DFT results

formula, method, remark, result
single adsorbed iridium atom on (100)-oriented copper strained 3% in biaxial tension, r²SCAN+rVV10, not checked against measurements, hopping diffusion barrier in the easiest direction 1.202 eV; barrier for exchange with a surface atom 0.388 eV
single adatom of Cu on W(110) with one quarter of its top-layer sites taken by Cr, RPBE, not checked against measurements; the slab's magnetism may be an artefact; the added element's arrangement is assumed, hopping diffusion barrier in the easiest direction 0.318 eV
isolated Cu adatom on one Mo layer pseudomorphic with Ru(0001), r²SCAN+rVV10, not checked against measurements; the added element's arrangement is assumed, hopping diffusion barrier in the easiest direction 0.078 eV
single adatom of Ru on Co(0001) with one quarter of its top-layer sites taken by Ta, RPBE, not checked against measurements; the added element's arrangement is assumed, hopping diffusion barrier in the easiest direction 0.485 eV; barrier for exchange with a surface atom 0.995 eV
single Ge atom adsorbed on Ir(111), r²SCAN+rVV10, this method missed its lab check on barriers, hopping diffusion barrier in the easiest direction 0.207 eV
single adsorbed ruthenium atom on (0001)-oriented titanium strained 1.5% in biaxial tension, RPBE, not checked against measurements, hopping diffusion barrier in the easiest direction 0.252 eV
single Mo adatom on the Mo_0.75Pd_0.25 surface alloy on Mo(110) (alloyed in the top layer only), r²SCAN+rVV10, not checked against measurements; the added element's arrangement is assumed, hopping diffusion barrier in the easiest direction 1.152 eV; barrier for exchange with a surface atom 1.053 eV
"single Co adatom on 4H-SiC(0001), with one H on each top Si atom", HSE06//r²SCAN+rVV10, the same calculation in r2SCAN+rVV10 missed its lab check on barriers, hopping diffusion barrier in the easiest direction 0.656 eV
a single Rh adatom on Ta(110), DFT-PBEsol, the same calculation in r2SCAN+rVV10 missed its lab check on barriers, hopping diffusion barrier in the easiest direction 0.628 eV
"a single Ru adatom on TiN(111), with a full layer of NH in the places of the next N", r²SCAN+rVV10, "this method missed its lab check on barriers; the search for paths was incomplete; the adatom is metastable, as it's lower once it enters or rearranges the surface; it may sink or react before it hops; it has partly or wholly broken a bond of the surface; an idealized termination", hopping diffusion barrier in the easiest direction 1.567 eV
single Mo adatom on uncoated NiAl(110), rev-vdW-DF2, the same calculation in r2SCAN+rVV10 missed its lab check on barriers; functionals disagree on its spin, hopping diffusion barrier in the easiest direction 0.776 eV; hopping diffusion barrier in the second easiest direction 0.822 eV
a single Co adatom on Ni(111) under 1.5% of biaxial compression, r²SCAN+rVV10, not checked against measurements, hopping diffusion barrier in the easiest direction 0.063 eV
a single Ni adatom on graphene, rev-vdW-DF2, the same calculation in r2SCAN+rVV10 missed its lab check on barriers, hopping diffusion barrier in the easiest direction 0.192 eV
single Rh adatom on the Rh_0.75In_0.25 surface alloy on Rh(111) (alloyed in the top layer only), DFT-PBEsol, not checked against measurements; the added element's arrangement is assumed, hopping diffusion barrier in the easiest direction 0.681 eV
single Ru adatom on monolayer h-BN, HSE06//r²SCAN+rVV10, the same calculation in r2SCAN+rVV10 missed its lab check on barriers, hopping diffusion barrier in the easiest direction 0.302 eV
single Cr adatom on H-terminated Si(111) (one H per surface Si atom), rev-vdW-DF2, the same calculation in r2SCAN+rVV10 missed its lab check on barriers, hopping diffusion barrier in the easiest direction 0.210 eV
single Ag adatom on uncoated GaN(10-10), DFT-PBEsol, the same calculation in r2SCAN+rVV10 missed its lab check on barriers, hopping diffusion barrier in the easiest direction 0.323 eV; hopping diffusion barrier in the second easiest direction 0.616 eV
a single Cu adatom on bare β-Si3N4(0001), HSE06//r²SCAN+rVV10, "the same calculation in r2SCAN+rVV10 missed its lab check on barriers; the surface is metastable, as it has a lower form", hopping diffusion barrier in the easiest direction 0.562 eV
a single Ru adatom on Au(111), RPBE, the same calculation in r2SCAN+rVV10 missed its lab check on barriers, hopping diffusion barrier in the easiest direction 0.073 eV